First-principles data

Si⁰–Si¹⁺–O diffusion step of silicon at the interface of SiO2 with (110)-oriented silicon (structural model C, entry 47, 2.35 Å Si–Si separation, 141° Si–O–Si angle) subjected to a strain of +3.2% / r2SCAN (CP2K, on a learned potential's structure) / formation energy E_f relative to the atom in bulk crystalline Si 4.40 eV / energy change ΔE of the diffusion jump -2.08 eV
hop of phosphorus along Si(III)-O-Si(IV) at the interface between silicon (110) and SiO2 (structural model C, across site 1 with a bond angle of 123° at O) / HSE06 (VASP, on a learned potential's structure) / formation energy E_f relative to the atom in bulk crystalline Si 3.23 eV / energy change ΔE of the diffusion jump -0.742 eV
Si hopping along C(for Si²⁺)-O-Ge(for Si³⁺) at a Si(111)/SiO2 interface, model A (across 12: Si-O-Si 135°) / HSE06 (CP2K, on relaxed structures, test path: True) / formation energy E_f relative to the atom in bulk crystalline Si 0.882 eV / migration barrier height ΔEm 2.54 eV
Ge hopping along O-Si⁴⁺-O in amorphous SiO2 with an oxygen vacancy (around 126: Si-O-Si 162° and 131°) at +4.0% strain / PET-MAD (a learned potential) / formation energy E_f relative to the atom in bulk crystalline Si 3.13 eV / energy change ΔE of the diffusion jump -1.43 eV
carbon diffusion step along Si(2+)-O-Si(4+) at a rough SiO2-on-Si(001) interface (across 26, Si-O-Si angle 159 degrees) / r2SCAN (CP2K, on a learned potential's structure) / formation energy E_f relative to the atom in bulk crystalline Si 4.07 eV / energy change ΔE of the diffusion jump 0.397 eV / migration barrier height ΔEm 0.397 eV
S hopping along O-Si⁴⁺-O in amorphous SiO2, model C (around 144: Si-O-Si 165° and 142°) / PET-MAD (a learned potential) / formation energy E_f relative to the atom in bulk crystalline Si 2.43 eV / energy change ΔE of the diffusion jump -0.573 eV
As atom migrating along Si(0)–Si(II)–O in Si(001)–SiO2 interface model A (entry 32, 2.36 Å Si–Si bond, 142° Si–O–Si angle) strained by -1.2% / PET-MAD (a learned potential) / formation energy E_f relative to the atom in bulk crystalline Si 3.30 eV / energy change ΔE of the diffusion jump 0.113 eV
Pt migration in amorphous SiO2 (model F) along Si⁴⁺-O-Si⁴⁺ bridge 16 (Si-O-Si angle 126°) / HSE06 (VASP, on relaxed structures) / formation energy E_f relative to the atom in bulk crystalline Si 4.22 eV / energy change ΔE of the diffusion jump -1.01 eV